DFT results

When the reaction Rh(MeCp)(chd)* → Rh(MeCp)* + chd* on Rh(211) precovered with 7.3 CO per nm² (1.78 nm² cell, chd: 1,3-cyclohexadiene) is calculated with RPBE//rev-vdW-DF2 (remark: the saddle has no imaginary mode on a rigid slab; the layer rearranges into a higher form than its reference, and a lower one may exist; the saddle is mainly another motion than the bond's breaking), the transition-state energy referenced to the vapor-phase reactant is 3.69 eV.
We ran rev-vdW-DF2 on *HCOOH → *COOH + *H on Mo(321) predosed with chlorine to 7.2 atoms nm⁻² (periodic surface cell of 1.11 square nanometres) (remark: this method missed its lab check on clean surfaces' barriers; the layer rearranges into a higher form than its reference, and a lower one may exist; the barrier may be too high, as the path starts above the reactants' lowest state) and found that its intrinsic activation energy of the surface step, from the adsorbed reactant is 0.57 eV.
When P_Te in free-standing monolayer 2H-WTe₂ is calculated with dielectric-dependent range-separated hybrid r2SCAN (remark: a charge is only barely stable; such values missed their lab check), the trap level Et − Ev (+/0) is 0.11 eV, the donor ionization energy (+/0) is 1.79 eV and the absolute (+1/0) transition level (vacuum level = 0) is -5.09 eV.
When a C atom (bonded to 3 H and N; one of 6 alike) of intact adsorbed HfCp(NMe2)3 on bare C54-TiSi2(001) (coverage 0.64 per nm²) is calculated with RPBE ΔSCF on r2SCAN+rVV10 geometries (remark: not checked against measurements; the thin slab distorts; the surface is metastable, as it has a lower form; partly dissociated, with a bond stretched by over 18%; at best metastable, as a reacted form is lower), the C 1s CLS (ref.: C bonded to 3 H and N in HfCp(NMe2)3 gas, WF of adsorbate-free surface added) is -1.36 eV.
When an In atom (bonded to 6 O at 2.07 to 2.23 Å) (the higher in coupling of 2 such) in amorphous In-Ga-Zn-O (In:Ga:Zn = 2:1:1) (non-defective cell, melt-quench realization 8) is calculated with r2SCAN meta-GGA (remark: such values missed their lab check, which had only other elements; a learned potential made the glass; the sign means little, as η is near 1), the nuclear quadrupole interaction constant C_Q(¹¹⁵In) is 132 MHz and the EFG tensor asymmetry is 0.90.
We ran r2SCAN molecular dynamics on one impact of a neutral 25 eV Kr atom on surface obtained by adding 10.2 Cl atoms per nm² to pristine Si(100) with tilted dimers in p(2×2) order (impinging normally, impact parameters 1.55 Å (Cl, 0.7 Å below the top) and 1.81 Å (Cl, 1.9 Å below the top), slab 0 K) (remark: one trajectory, not a mean) and found that its final kinetic energy Ek of the atoms left behind after a 589 fs simulation is 5.52 eV, its ΔPE at the last time step (589 fs) is 8.14 eV and its energy dissipated by the damping representing the surrounding solid by the end of the 589 fs run is 9.20 eV.
When the reaction Sn(DME)* + 4 F* → Sn vacancy + SnF4(DME)(g) (DME = 1,2-dimethoxyethane) at a top Sn atom (originally bonded to 6 F) on (001) SnF₄ surface (in-plane supercell area: 1.65 nm2) is calculated with ωB97M-V//r2SCAN+rVV10 (remark: not checked against measurements), the desorption energy (E_des) of the etch product is 4.00 eV.
We ran DD-PBE0 on HSE06 geometries on a chromium-on-tin substitution in rutile tin dioxide (P4₂/mnm) (charge 0, spin 1, about D2h symmetry, nucleus: Sn with 6 O at 2.05 to 2.08 Å, 3.16 Å from the atom with the most spin, mean of 2 alike) and found that its spin density integrated over the atom's Voronoi cell is 0.007 electrons.
When interstitial Li in rhombohedral LaAlO3 (R-3c) (in the lowest form on its migration path) is calculated with HSE06 hybrid DFT (remark: rough, as the host's stress is far from linear; depends on the cell's size; not checked against measurements), the relaxation volume in charge state +1 with the Fermi level at the valence band maximum is 7.1 Å3 and the V_rel (q = +1, EF = CBM) is 5.7 Å3.
We ran r2SCAN+rVV10 on an MFM capacitor at 0 V (ferroelectric: tetragonal P4mm PbTiO₃ (001), both electrodes: Fe (001)) (17 cation planes with TiO₂ terminal layers, bcc Fe electrodes taking the film's in-plane lattice constant, abrupt single-domain, planes numbered in the polarization direction) (remark: not checked against measurements) and found that its average Bader charge of the cations in cation plane 13 is 2.28 e, its average Bader charge of the cations in cation plane 14 is 1.43 e, its average Bader charge of the cations in cation plane 15 is 2.27 e, its average Bader charge of the cations in cation plane 16 is 1.43 e and its average Bader charge of the cations in cation plane 17 is 1.88 e.
We ran HSE06 hybrid DFT on a Si dangling bond (backed by two Si and one Ge) near the interface of HfO2/SiO2 on Si0.5Ge0.5(001) strained to Si (0.6 Å into the Si0.5Ge0.5 from interface 4, the lower (001) face of Si0.5Ge0.5 against SiO2, total charge 0, reaction: Si• + H2 → Si-H + H) (remark: one path at one site in one model; this method missed its lab check) and found that its reaction energy referenced to isolated reactants, with the products fully separated is 1.23 eV.
When an H atom (neighbours Ga at 1.60 Å (which has 3 O), Ga at 2.07 Å (3 O); nearest O at 2.62 and 2.81 Å) at an O vacancy holding one H (charge 0; as H on metal; the missing O was bonded to 2 Ga and 1 Zn; nearest metals Ga at 1.8 Å, Ga at 1.9 Å, Zn at 2.1 Å, Zn at 3.5 Å and In at 3.7 Å) in amorphous In-Ga-Zn-O (In:Ga:Zn = 1:4:1) is calculated with LAK on r2SCAN geometries (remark: not checked against measurements; a learned potential made the glass; it may ionize in a larger cell; this form is never the stable one in HSE06), the ¹H isotropic hyperfine parameter a is -42.7 MHz, the ¹H hyperfine coupling tensor principal component (smallest in magnitude) is -11.2 MHz, the ¹H hyperfine coupling tensor principal component (intermediate in magnitude) is -58.5 MHz and the largest-magnitude principal value of the ¹H hyperfine tensor is -58.5 MHz.
We ran rev-vdW-DF2 on NiCp(NO) adsorbed on Al-terminated NiAl(100) (remark: an adsorbate's ring lies on the surface, and has nearly left its metal) and found that its adsorption zero-point energy difference, adsorbed minus free state is -0.12 eV, its net Bader charge of the adsorbate is -3.91 e, its ΔΦ upon adsorption (1 adsorbate per 1.0 nm²) is 0.07 eV and its wavenumber of the stiffest harmonic adsorbate mode is 3081 cm-1.
When a carbon-on-oxygen substitution paired with a magnesium-on-zirconium substitution in monoclinic zirconia (P2₁/c) (charge 0, spin 1, on the O site with 3 Zr at a mean 2.09 Å, about C1 symmetry, nucleus: C with 1 O at 1.32 Å, 3 Zr at 2.36 to 2.71 Å and 1 Mg at 2.40 Å, part of the defect and with the most spin) is calculated with r2SCAN on HSE06 geometries (remark: in a test radical the isotropic part was over 25% off the all-electron value), the ¹³C isotropic hyperfine parameter a_iso is 97.9 MHz and the ¹³C anisotropic hyperfine parameter b (A∥ = a + 2b) is -31.6 MHz.
When a C dangling bond (backed by three Si) near the interface of SiO2 on the polar faces of 4H-SiC (model 4) (0.7 Å into the 4H-SiC from interface 2, the C face, (000-1), of 4H-SiC against SiO2, total charge 0, reaction: C• + H2 → C-H + H) is calculated with HISS (remark: one path at one site in one model; the same calculation in HSE06 missed its lab check), the forward reaction barrier is 0.49 eV, the reverse energy barrier is 0.44 eV and the energy difference between final and initial states, E_f − Ei is 0.05 eV.
When a carbon-on-arsenic substitution paired with antisite gallium on the arsenic sublattice in zinc-blende gallium arsenide (F4̄3m) (charge -1, Cs symmetry, local vibrational mode: the highest of 3) is calculated with r2SCAN meta-GGA (remark: the structure may be metastable in r2SCAN; a nearby empty level may soften the modes too much; may depend on the cell's size and k-points), the harmonic vibrational frequency shift on substituting ¹³C for the defect's ¹²C is -21.5 cm-1.
When the reaction Pd(THF)2* + 2 Cl* → Pd vacancy + PdCl2(THF)2(g) at a top Pd atom (originally bonded to 4 Cl) on α-PdCl₂(110) surface (in-plane supercell area: 1.55 nm2) is calculated with HSE06-D3(BJ)//r2SCAN+rVV10 (remark: not checked against measurements; a state may be metastable), the desorption energy (E_des) of the etch product is 3.69 eV.
When an O atom (bonded to 3 Ga; 3.39 Å from the defect) at interstitial H (charge -1; as H on metal; nearest metals Ga at 1.5 Å, Ga at 2.6 Å, Ga at 2.8 Å, Ga at 3.1 Å and Zn at 3.1 Å) in a-Ga-Zn-O (cation ratio Ga:Zn = 2:1) is calculated with HSE06 on r2SCAN geometries (remark: such values missed their lab check; a learned potential made the glass; usually not the lowest form at this charge; includes a lasting rearrangement of the glass), the ¹⁷O NMR quadrupolar coupling parameter C_Q is 5.12 MHz.
When the gas-phase abstraction Ti(CH3)Cl3 + NH2 → Ti(CH2)Cl3 + NH3 is calculated with PW6B95-D3(BJ)//ωB97X-D3(BJ) (remark: the same calculation in ωB97M-V missed its lab check on transition metals' reaction enthalpies), the ΔH_rxn at 298 K is -32.3 kJ mol⁻¹.
When a germanium-on-aluminum substitution paired with a hafnium-on-aluminum substitution in wurtzite aluminum nitride (P6₃mc) (charge +1, spin 1/2, about C1 symmetry, nucleus: Al with 4 N at 1.88 to 1.89 Å, 3.16 Å from the atom with the most spin) is calculated with PBEsol on HSE06 geometries (remark: this charge is never the stable one), the quadrupole coupling constant CQ(²⁷Al) is 1.98 MHz and the spin density integrated over the atom's Voronoi cell is 0.014 electrons.
When an O atom (bonded to 1 In and 2 Ga; 2.71 Å from the defect) at interstitial H (charge +1; as a hydroxyl; nearest metals Ga at 2.5 Å, In at 2.6 Å, Ga at 2.7 Å, In at 2.9 Å and Ga at 2.9 Å) in amorphous In-Ga-Zn-O (In:Ga:Zn = 2:3:1) is calculated with r2SCAN meta-GGA (remark: not checked against measurements; a learned potential made the glass; without the cell's charged background, about 0.2 eV higher per unit of positive charge; with the core hole its sign may differ), the O 1s binding energy shift without final-state effects, relative to the O average in the defect-free film is -0.65 eV and the initial-state ΔBE(O 1s) vs. the same atom without the defect is -0.11 eV.
We ran r2SCAN+rVV10 on the reaction O-Si(OEt)3* + OH → O-Si(OEt)2(OCHMe)* + H2O (hydrogen abstraction by a radical; following O-H* + Si(OEt)4 → O-Si(OEt)3* + EtOH; the grafted Si is bonded to one O of the surface) on (101) surface of α-cristobalite SiO₂ with 4.9 Q³ silanols per nm² (computational cell spanning 1.63 nm^2) (remark: not checked against measurements; no saddle was found) and found that its ETS − EIS (activation barrier from the start of the path) is 0.00 eV and its overall barrier height including desorption, max(Ej − Ei) over all states i and later states j is 0.71 eV.
When the gas-phase reaction Zn(acac)2(NH3) → Zn(acac)2 + NH3 (acac: acetylacetonato) is calculated with ωB97M-V//PBE0-D3(BJ) (remark: not checked against measurements), the ΔrG (298 K, 1 bar) is 0.0 kJ mol⁻¹ and the ΔrG (500 K, 1 bar) is -25 kJ mol⁻¹.
We ran LC-ωPBE-D3(BJ)/SMD//B3LYP-D4 on NH₂O⁻-induced splitting of SiH(OH)₂-GeH₃ (SiGe model cluster) at its Si–Ge bond under aqueous conditions (associative pathway, 3 additional explicit waters, etchant concentration 1 mol/L) (remark: this method missed its lab check) and found that its Gibbs free energy of association of the separated reactants into the reactant complex at 25 °C is -25.5 kJ mol⁻¹, its first transition-state free energy referenced to the reactants at infinite separation (silicon–oxygen bond formation, 25 °C) is 20.0 kJ mol⁻¹, its Gibbs free energy of the first intermediate (adduct) relative to the separated reactants at 25 °C is -3.0 kJ mol⁻¹, its ΔG of TS2 vs. separated reactants (Si–Ge cleavage, 25 °C) is 8.5 kJ mol⁻¹, its Gibbs energy of the 2nd intermediate with respect to the infinitely separated reactants at 25 °C (bond ruptured, new group attached to the centre) is -22.5 kJ mol⁻¹ and its free energy of the H-transfer transition state TS3 relative to the isolated reactants at 25 °C is -15.6 kJ mol⁻¹.